Compound  Space group  Theory  ΔH_mix relative to In3PAs2 (Pmm2) and In3PSb2 (Pmm2) [meV per atom]
orthorhombic AsIn3PSb  Pmm2, no. 25  PBEsol  2.389